Computed values

Calculations on interstitial boron in baddeleyite-type HfO₂ (total spin moment of 0 μB in the -1 charge state and 1 μB in the -2 charge state) with DD-r2SCAN (remark: a lower electronic state was found; one charge is never the lowest (negative U); from an extrapolated curve; such barriers missed their lab check, and real ones can be far lower) yield a classical barrier for electron capture at charge state -1 (configuration-coordinate diagram) of 0.04 eV and a Marcus activation energy for electron capture by the defect in charge state -1 of 0.04 eV.